DFT results

According to r2SCAN+rVV10, C14H12F2N4S2 [P-1, No. 2] has an effective mass of holes at 5° to the a-axis of 12 m_0 and a hole effective mass at 15° from the normal to the ac plane of 20 m_0. According to r²SCAN, Cu2FeSiSe4 [I-42m, No. 121] has a hole effective mass in the ab plane of 1.8 m_0 and a c-axis hole effective mass of 1.6 m_0. At the r2SCAN+rVV10 level, P4N4F8 [P21/c] shows a hole effective mass mh* at 19° from the (001) normal of 1.9 m_0. At the r2SCAN+rVV10 level, Cs3AtCl2 [P-3m1, No. 164] shows a hole effective mass in the ab plane of 2.6 m_0. According to r²SCAN, K2MgRuH6 [P-3m1] has a hole effective mass in the ab plane of 27 m_0 and a c-axis hole effective mass of 48 m_0. At the r²SCAN level, CaPuO2I [P21/m, No. 11] shows a mh* (∥ b) of 22 m_0. At the r²SCAN level, Ti2RuPdSb2 [I-42d, No. 122] shows a hole effective mass in the ab plane of 0.97 m_0 and a c-axis hole effective mass of 0.94 m_0. At the r²SCAN level, Na2CuRhCl6 [R3, No. 146] shows a hole effective mass in the ab plane of 1.7 m_0 and a c-axis hole effective mass of 2.3 m_0. At the r2SCAN+rVV10 level, Cs3LaSm2S6 [C2/m, No. 12] shows a mh* (∥ b) of 0.92 m_0, a hole effective mass along the a axis of 0.92 m_0 and a mh* (⊥ ab plane) of 3.9 m_0. According to r2SCAN+rVV10, C3H9ClN2O2 [P21, No. 4] has a hole mass 20° off [10−1] of 13 m_0, a mh* (∥ b) of 16 m_0 and a hole mass 18° off [101] of 24 m_0. At the r2SCAN+U level, MnAmTeO6 [C2/c, No. 15] shows an effective mass of holes at 11° to the a-axis of 8.7 m_0, a mh* (∥ b) of 12 m_0 and a hole effective mass mh* at 11° from the (001) normal of 18 m_0. According to r²SCAN, LaIn(AsO4)2 [I-4] has a hole effective mass in the ab plane of 3.3 m_0 and a c-axis hole effective mass of 4.7 m_0.